Computed values

Formula, Functional, Remark, Height of Ge above the clean surface's top atoms [Å], Displacement of Ge from the lattice site [Å], Distance from Ge to the nearest Ti [Å], Distance from Ge to the nearest Si [Å], Bader charge of Ge [e], Largest displacement of a host atom [Å]
Si/Ti-terminated Ti₅Si₃(0001) with one Ti atom 0.2 Å below the surface replaced by Ge, rev-vdW-DF2, "a whole plane shifted sideways, so it may depend on the slab's size", -0.33, 0.31, 2.76, 2.76, -0.65, 0.36